DFT results

## Hf₂NbNi₆Ga₃ [Immm, #71]
DFT-r2SCAN results
remark: doubtful: the cell and its end members may not have kept one structure
alloy formation enthalpy from the Fm3̄m parent compounds NbNi₂Ga and HfNi₂Ga: -4.998 meV per atom